Calculated properties

Ag$_{2}$Rh$_{2}$TiS$_{6}$ (space group C2/m, monoclinic) was studied in r2SCAN, where its conduction-band effective mass along b equals 0.55 m0, its electron effective mass along a direction 8° from the reciprocal axis c* equals 1.4 m0 and its electron m* at 8° relative to the a axis equals 2.8 m0.
Within r2SCAN, Ca$_{2}$Pd$_{2}$Cu (space group Immm, orthorhombic) is found to have an unscreened free-electron (Drude) plasma energy of 4.74 eV, a lowest bare plasma energy over all polarisations of 4.17 eV, a lowest bulk plasmon energy of 7.43 eV, a Q$_{LSP}$ (−ε′/ε″) at 633 nm of 0.28, a solar absorptance of an opaque sample of 44 % and a light transmittance τ$_{v}$ of a 10 nm layer of 40 %.
Within r2SCAN+rVV10, Na$_{3}$Ba$_{2}$PaS$_{6}$ (space group C2/m, monoclinic) is found to have a density of states effective mass for electrons of 21 m0, a N$_{C}$ (300 K) of 2.4e+21 cm^-3, a CB1–CB2 separation of 0.16 eV, a valence-band hole effective mass of 1.6 m0, a hole DOS mass m$_{dh}$ of 2.8 m0 and an effective density of states for holes at room temperature of 1.2e+20 cm^-3.
Within r2SCAN shifted to the HSE06 gap, sodium silicide (NaSi) (space group C2/c, monoclinic) is found to have a refractive index extrapolated to infinite wavelength of 3.02, an optical dielectric constant of 9.11, a refractive index at 589 nm of 3.92, a zero-frequency electronic birefringence Δn(0) of 0.087, a birefringence Δn at 589 nm of 0.336 and a photon energy hν at the 1 per micron onset of direct absorption of 1.83 eV.
Ag5Cl5F2 (space group C2/m) was studied in r2SCAN, where its bulk modulus K equals 31 GPa.
ZrPdAu (space group I4mm) was studied in r2SCAN, where its Zr-4d N(E$_{F}$) per eV per Zr atom equals 0.64, its Pd-4d N(E$_{F}$) per eV per Pd atom equals 0.10 and its Au-5d N(E$_{F}$) per eV per Au atom equals 0.044.
Within r2SCAN, Sc$_{6}$CO$_{2}$N$_{2}$ (space group C2/m, monoclinic) is found to have an imaginary part of the interband dielectric function at 0.5 eV of 26, an imaginary part of the interband dielectric function at 0.75 eV of 13, an imaginary part of the interband dielectric function at 1 eV of 7.8, an imaginary part of the interband dielectric function at 1.25 eV of 8.7, an imaginary part of the interband dielectric function at 1.5 eV of 8.5 and an imaginary part of the interband dielectric function at 2 eV of 6.5.
Li$_{2}$SrNpF$_{8}$ (space group C2, monoclinic) was studied in r2SCAN, where its stiffness matrix element C$_{44}$ equals 32.4 GPa, its stiffness matrix element C$_{55}$ equals 22.2 GPa, its stiffness matrix element C$_{66}$ equals 28.3 GPa, its stiffness matrix element C$_{15}$ equals 12.9 GPa, its stiffness matrix element C$_{25}$ equals 2.0 GPa and its stiffness matrix element C$_{35}$ equals -9.7 GPa.